With ωB97X-D3(BJ), we obtain for the gas-phase abstraction Ir(acac)(CO)2 + OH → Ir(CH3C(O)CHC(CH2)O)(CO)2 + H2O (acac: acetylacetonate) a Hirshfeld charge on the Ir in the first product of 0.09 e, a O-H distance (new bond in the second product) of 0.96 Å, a O-H Mayer bond order (new bond in the second product) of 1.00 and a Hirshfeld charge on the O in the second product of -0.33 e.
Calculations on the abstraction reaction IrCl(CO)₃ + H → Ir(CO)₃ + HCl in the gas phase with ωB97X-D3(BJ) yield a Hirshfeld charge on the Ir in the first product of -0.07 e, a H-Cl distance (new bond in the second product) of 1.28 Å and a H-Cl Mayer bond order (new bond in the second product) of 0.99.
With ωB97X-D3(BJ), we obtain for the gas-phase abstraction Ir(acac)(cod) + H → Ir(CH3C(O)CHC(CH2)O)(cod) + H2 (acac: acetylacetonate, cod: 1,5-cyclooctadiene) a Hirshfeld charge on the Ir in the first product of 0.20 e, a H-H distance (new bond in the second product) of 0.76 Å and a H-H Mayer bond order (new bond in the second product) of 1.00.